DFT results

Formula	Symmetry	Functional	Lowest optical-branch frequency at the BZ center (negative for an imaginary mode) [cm-1]
NiTeTl	C2/m	HSE06	45.17
Al7NiRh2Ru4	C2/m	PET-OMat-S (machine-learned potential)	139.4